{"compound": "diamond cubic Si", "space_group": "Fd-3m", "system": "N on Si's site next to interstitial O, charge 0, spin 1/2, about C1 symmetry, nucleus: Si with 4 Si at 2.35 to 2.36 Å, 5.81 Å from the atom with the most spin", "method": "HSE06", "remark": "the isotropic part lacks core polarization", "isotropic ²⁹Si hyperfine coupling a [MHz]": -17.7, "axial ²⁹Si hyperfine coupling b (A∥ = a + 2b) [MHz]": -2.04}